Calculated properties

AlLiS2 (P3m1) / GGA-PBEsol / volume 20 Å³/atom
Cd2I3Cl (R-3m) / MS2 / calculated band gap 2.3 eV
Cu2SrSb2(100) slab (P4/nmm), film 11.3 angstroms in thickness / GGA-PBEsol / density of states within about 0.2 eV of the Fermi level 0.299 states/eV per atom
epsilon-InSe, 2D sheet, layer count 3 / PBE+D3(BJ) / cleavage energy 0.3 J/m2
C14 YOs2 (P63/mmc), Sc substituting for Y, 25% Sc / LAK / density of states within about 0.4 eV of the Fermi level 0.841 states/eV per atom
GaAlO3 (R3c), (11-20) surface, 4.9 Å film / GGA-PBE / ionization potential 6.9 eV
Ge3Si(10-10) slab (P63mc), hydrogen-terminated film, 13.7 Å thick / HSE06@PBE / calculated smallest direct gap 1.249 eV
InP (P4/nmm), sheet, 2 layers / MACE-MPA-0 (machine-learned potential) (remark: doubtful: it includes the strain energy of another functional's geometry) / cleavage energy -0.2 J/m2